Calculated properties

| Formula | Case | Theory | Weight of P-centered 3p orbitals in the relaxed anion's excess-electron orbital [%] | Weight of F-centered 2p orbitals in the relaxed anion's excess-electron orbital [%] | Weight of Cr-centered 3d orbitals in the relaxed anion's excess-electron orbital [%] | Weight of P-centered 3s orbitals in the relaxed anion's excess-electron orbital [%] | Share of the attached electron's orbital in the relaxed anion not accounted for by the isolated atoms' occupied shells [%] | Root-mean-square (RMS) radius of the orbital occupied by the extra electron in the geometry-optimized anion [Å] |
|---|---|---|---|---|---|---|---|---|
| gaseous Cr(CO)5(PF3) | name: pentacarbonyl(trifluorophosphine)chromium | ωB97M-V//ωB97X-D3(BJ) | 51 | 20 | 10 | 7 | 4 | 1.9 |